formula & symmetry & case & theory & remark & result \\
\hline
OH-terminated α-cristobalite SiO$_{2}$(101), 4.9 single SiOH/nm² & - & reaction O-SiH2Me* + O3 → O-SiH2(OOOMe)* (oxidant's insertion; following O-H* + SiH3Me → O-SiH2Me* + H2; the grafted Si is bonded to one O of the surface), slab model with a 1.63 nm² lateral cell & HSE06-D3(BJ)//r2SCAN+rVV10 & not checked against measurements; a lower path may exist; one determinant describes ozone poorly & activation barrier (from the adsorbed state) 1.04 eV; transition-state energy (relative to the separated reactants) 0.82 eV; reverse barrier 3.79 eV; overall barrier (largest rise from any state to a later one) 1.04 eV \\
a-InGaO (In:Ga = 2:1) & - & Ga atom (neighbours O at 1.80, 1.86, 1.88 and 1.89 Å; nearest metal In at 2.98 Å; 2.52 Å from the defect) at an O vacancy (charge +2; the missing O was bonded to 3 Ga; nearest metals Ga at 2.2 Å, Ga at 2.5 Å, Ga at 2.6 Å, Ga at 2.8 Å and Ga at 3.1 Å) & r2SCAN & such values missed their lab check; a learned potential made the glass; the structure isn't a minimum in HSE06 & quadrupole coupling C_Q of ⁷¹Ga 22.9 MHz; field-gradient asymmetry η 0.65 \\
anatase TiO$_{2}$ & I4$_{1}$/amd & nickel substituting for titanium, overall spin moment 0 μB when the defect charge is 0, 1 μB when it is -1 & r2SCAN & the same atoms are lower as another defect; such energies were too low in their lab check & vertical emission energy if radiative (electron capture at charge 0) 0.76 eV; vertical photoionization energy (electron release from charge -1) 2.30 eV \\
aqueous cleavage of the Si-Si bond of SiF-Si at a corner of a ten-atom cage cut from silicon and capped with H, as on a (111) face (a cluster model of silicon) by water (helped by H3PO4) & - & 3 additional explicit H₂O, etchant at 1 mol L⁻¹, associative reaction path & ωB97M-V/C-PCM//B3LYP-D4 & this method missed its lab check; the change with temperature is unreliable & log10 of the Eyring rate per bond in s⁻¹ (80 °C, 1 mol/L of etchant) -5.2; log10 of the Eyring rate per bond in s⁻¹ (160 °C, 1 mol/L of etchant) -3.9 \\
AlH(CH$_{3}$)I* dissociating to AlHI* + CH$_{3}$* on Al/Cu-terminated η2 CuAl(001) in the b < c < a axis convention & - & - & harmonic transition-state theory on r2SCAN+rVV10//rev-vdW-DF2 & the same calculation in rev-vdW-DF2 missed its lab check on barriers & log10 of the forward rate constant in s⁻¹ (200 °C) 2.6; log10 of the forward rate constant in s⁻¹ (300 °C) 4.3; log10 of the forward rate constant in s⁻¹ (400 °C) 5.5; log10 of the backward rate constant in s⁻¹ (300 °C, per site at unit coverages) 5.7; log10 of the reaction probability per collision from the gas (300 °C) 0.0 \\
OH/NH-terminated β-Si$_{3}$N$_{4}$(0001) (6.0 OH/nm², 6.0 NH/nm²) & - & etch step (*N)2(*NH)Si(OH) + HF(g) + H2O(g) → (*N)(*NH)SiF(OH) + *NH + H2O(g) (HF breaking the Si-N back bond (to *N), with H2O as the proton's relay), simulation box with 1.50 nm² in-plane area & HSE06-D3(BJ)//r2SCAN+rVV10 with a ωB97M-V cluster correction & r2SCAN+rVV10 missed its lab check on barriers; a higher saddle may lie on the way; the saddle covers only a later part of the step; the surface is metastable, as it has a lower form & activation barrier (from the adsorbed state) 1.37 eV; transition-state energy (relative to the separated reactants) 0.23 eV; overall barrier (largest rise from any state to a later one, desorption included) 1.37 eV \\
amorphous In-Ga-Zn oxide (In:Ga:Zn = 5:1:6) & - & In atom (bonded to 6 O; 3.24 Å from the defect) at an O vacancy with one H 3.3 Å away (charge -1; as H on metal; the missing O was bonded to 2 In and 2 Zn; the metals nearest to the vacant site are In at 1.6 Å, Zn at 1.8 Å, Zn at 2.0 Å, Zn at 2.3 Å and Zn at 3.6 Å) & r2SCAN & not checked against measurements; a learned potential made the glass; it may ionize in a larger cell; metals trap two of the electrons, and in HSE06 such forms are almost never as stable as charge +1; without the cell's charged background, about 0.2 eV higher per unit of positive charge; with the core hole its sign may differ & initial-state In 1s binding-energy shift (relative to its element's mean in the defect-free film) -0.31 eV; initial-state In 1s binding-energy shift (relative to the same atom without the defect) -0.10 eV \\
zinc-blende GaP & F-43m & Si on P's site, charge 0, spin 1/2, about Cs symmetry, nucleus: P with 4 Ga at 2.35 to 2.38 Å, 3.84 Å from the atom with the most spin & PBEsol on HSE06 geometries & probably depends on the cell's size; sensitive to the k-mesh & net spin on the atom (in its Voronoi cell) 0.023 electrons \\
LaAlO$_{3}$ glass & - & reaction Al-O + CH3OH → Al-OCH3 + H-O of one molecule with one Al-O bond, at one 1.78 Å bond picked for a low transition state and for a low product, with the attacked Al bonded to 4 O, and the leaving O to 3 Al and 1 La at angles of 91°, 92° and 175° to the bond & PBE0-D3(BJ) on r2SCAN+rVV10 geometries & barely checked against measurements; a learned potential made the glass; other bonds change too; probably about 0.2 eV too low, to judge by coupled cluster on molecules; the search is unsure in glasses with a metal; the attacked bond doesn't fully break & transition-state energy (relative to the free gas and the empty glass) 0.43 eV; activation barrier (from the molecule's lowest state beside the bond) 0.41 eV \\
Ti$_{2}$AlN & P6$_{3}$/mmc & Cl trapped at a vacancy of N, Cl coordinated by 6 Ti, vacancy formation energy included, Cl from HCl releasing H$_{2}$, removed N referenced to elemental N & r2SCAN+rVV10 on rescaled r2SCAN geometries & not checked against measurements & solution energy (without zero-point energy) 5.40 eV; solution energy (with zero-point energy from r2SCAN) 5.42 eV \\
amorphous In-Ga-Zn oxide (In:Ga:Zn = 1:3:6) & - & Zn atom (bonded to 3 O and 1 H; to 4 O without the defect; 1.69 Å from the defect) at an O vacancy holding one H (charge +1; as H on metal; the missing O was bonded to 4 Zn; nearest metals Zn at 1.8 Å, Zn at 2.1 Å, Zn at 2.7 Å, Zn at 2.8 Å and Ga at 3.5 Å) & r2SCAN & such values missed their lab check; a learned potential made the glass & quadrupole coupling C_Q of ⁶⁷Zn -10.4 MHz; field-gradient asymmetry η 0.66 \\
clean Mo(110) surface & - & band of the symmetric Mo-C stretch of CH2 bonded to two Mo and O (mixed with the skeletal bend at O bonded to C and two Mo; skeletal bend at Mo bonded to C and 10 Mo; one mode per cell) at the reacting site after the step OMe* → H2C=O* + H* (earlier: OMe is adsorbed alone), computational cell 1.1 nm² in area & rev-vdW-DF2 & not checked against measurements; the product may have lower forms & infrared intensity (per cell, field normal to the surface) 0.0 km/mol \\
aqueous conversion of [Pt(CH2N5)(OH)(H2O)2] (square planar, singlet, ligand bound by 1 ring N) to [Pt(CH3N5)(OH)2(H2O)] (square planar, singlet, ligand bound by 1 ring N, protonated at ring N) & - & balanced by liquid water; ligand, in any protonation state: 5-aminotetrazolate & ωB97M-V/SMD//B3LYP-D4 with no outer waters & not checked against measurements & standard Gibbs energy change at 25 °C 9.7 kJ/mol \\
a-GaZnO (Ga:Zn = 5:1) & - & O atom (of a hydroxyl; neighbours Ga at 1.86 Å (which has 4 O), Ga at 2.04 Å (5 O); H at 1.007 Å; 1.01 Å from the defect) at interstitial H (charge +1; as a hydroxyl; nearest metals Ga at 2.3 Å, Ga at 2.5 Å, Zn at 2.6 Å, Ga at 2.6 Å and Zn at 3.1 Å) & HSE06 on r2SCAN geometries & such values missed their lab check; a learned potential made the glass & quadrupole coupling C_Q of ¹⁷O 5.51 MHz; field-gradient asymmetry η 0.51 \\
W & Im$\bar{3}$m & randomly placed I atoms on W sites, c = 6.0/100 per lattice site & r2SCAN on PBEsol geometries & - & rough share of the projected density of states at the Fermi level (on W) 97 %; rough share of the projected density of states at the Fermi level (on I) 3 % \\
Ag adatom on Ag(111), ε$_{biax}$ = +1.5% & - & - & transition-state theory on RPBE with r2SCAN+rVV10's prefactor & not checked against measurements; only a scale, as the barrier is under 3 kT & rate per path of hopping in the easiest direction (25 °C) 1.5e+11 s⁻¹; rate per path of hopping in the easiest direction (100 °C) 2.3e+11 s⁻¹; rate per path of hopping in the easiest direction (250 °C) 3.9e+11 s⁻¹; rate per path of hopping in the easiest direction (400 °C) 5.1e+11 s⁻¹ \\
OCCH$_{2}$CC(O)O(a) → CCH$_{2}$CC(O)O(a) + O(a) on the Ir(100) facet & - & - & RPBE//rev-vdW-DF2 & - & activation barrier from the adsorbed reactant 1.24 eV \\
SiC & P63mc & Be on Si's site at the Si core of the basal 30° Shockley partial, 4H polytype, Burgers vector 1/3⟨1-100⟩, line along ⟨11-20⟩, glide plane (0001), core structure: glide set, with its core atoms paired along the line, one defect per 12.3 Å of line & HSE06 on r2SCAN geometries & the same calculation in r2SCAN missed its lab check in Si & binding energy to the dislocation (positive if they attract, Fermi level 0.72 eV above the valence band) 3.47 eV; binding energy to the dislocation (positive if they attract, Fermi level 2.96 eV above the valence band) 0.31 eV \\
gas-phase electron-impact dissociative ionization e + Mo(SiH$_{3}$)F$_{5}$ → MoF$_{5}$⁺ + SiH$_{3}$ + 2e & - & - & CCSD(T)//ωB97X-D3(BJ) & not checked against measurements; some of this molecule's thresholds have a large triples correction & thermochemical threshold energy at 0 K 11.10 eV \\
gas-phase EI fragmentation pathway ReI$_{5}$ + e⁻ → ReI$_{4}$ + I⁺ + 2e⁻ & - & - & CCSD(T)//ωB97X-D3(BJ) & not checked against measurements; includes a large, rough spin-orbit shift & thermochemical threshold energy at 0 K 11.59 eV \\
GeSe$_{2}$ glass & - & one CO2 molecule & transition-state theory on rev-vdW-DF2 on r2SCAN+rVV10 geometries & not checked against measurements; a learned potential made the glass; uncertain by an order of magnitude or more; a real film may be far more permeable; in some cells counted from a lower form of the glass, or the top is approximate, as no saddle converged & log10 of the permeability in mol/(m s Pa) (dilute gas, 200 °C, median over 5 cells) -20.3; log10 of the permeability in mol/(m s Pa) (dilute gas, 400 °C, median over 5 cells) -18.7 \\
clean Ru(0001) surface & - & band of the antisymmetric Ru-O stretch of O bonded to two Ru (one mode per cell) at the reacting site after the step RuO4 → RuO3* + O*, computational cell 1.0 nm² in area & rev-vdW-DF2 & such values missed their lab check in r2SCAN+rVV10; the product may have lower forms & harmonic wavenumber 469 cm-1 \\
a-In–Ga–Zn–O with cation ratio In:Ga:Zn = 1:2:1 & - & O atom (bonded to 1 In and 2 Ga; 3.45 Å from the defect) at an O vacancy holding one H (charge +1; as H on metal; the missing O was bonded to 1 In, 1 Ga and 1 Zn; nearest metals Zn at 2.0 Å, Ga at 2.0 Å, In at 2.9 Å, Ga at 3.1 Å and Ga at 3.2 Å) & HSE06 on r2SCAN geometries & such values missed their lab check; a learned potential made the glass & quadrupole coupling C_Q of ¹⁷O 5.29 MHz \\
Si$_{3}$Ge (P-4m2) with a substitutional Pb concentration of 3.8×10²⁰/cm³ (3.12% of Ge lattice sites) & - & non-SOC calculation, ordered alloy host at its undoped r2SCAN lattice constants, periodic neutral impurity array & LAK on r2SCAN geometries & the same calculation in HSE06 missed its lab check & computed change in the band gap on doping (between the host-like band edges) -0.065 eV \\